Formula, Symmetry, Functional, Directional harmonic mean hole mass ⟨1/mh*⟩⁻¹ [m0], G_Hill [GPa], Polycrystalline Young's modulus (Hill) [GPa], Elastic modulus C11 [GPa], Elastic modulus C12 [GPa]
Li4SrS2Br2, P4/mmm, DFT-PBE, 0.962, 13.76, 35.42, 54.66, 19.15